Calculated properties

r²SCAN predicts that rhombohedral Al1 Hf2 Ru4 Sc1 (R-3m) has a bulk modulus of 195 GPa.
r²SCAN predicts that Rb3RuOF5 (I4mm) has a volume of 19.1 Å³/atom.